First-principles data

compound	symmetry	case	theory	remark	relative resistivity change in a transverse magnetic field (orbital effect, averaged over three axes, B times mean free path of 100 T nm) [%]	relative resistivity change in a transverse magnetic field (orbital effect, averaged over three axes, B times mean free path of 1000 T nm) [%]	orbital contribution to the longitudinal magnetoresistance at Bλ = 100 T nm, averaged over x, y and z [%]	orbital contribution to the longitudinal magnetoresistance at Bλ = 1000 T nm, averaged over x, y and z [%]
V3B2	P4/mbm	r2SCAN structure	r2SCAN + Boltzmann transport with a constant mean free path	not checked against measurements	1.4	31	0.40	6.0
Ni3Si	Pm-3m	after r2SCAN structural relaxation	PBEsol + Boltzmann transport with a constant mean free path	not checked against measurements	0.76	33	0.086	1.7
YNiAl4	Cmcm	r2SCAN-optimized geometry with lattice parameters a < c < b	LAK + Boltzmann transport with a constant mean free path	not checked against measurements	1.9	46	1.2	19
B2 ScRu	Pm-3m	r2SCAN structure	LAK + Boltzmann transport with a constant mean free path	not checked against measurements	0.93	22	0.20	5.7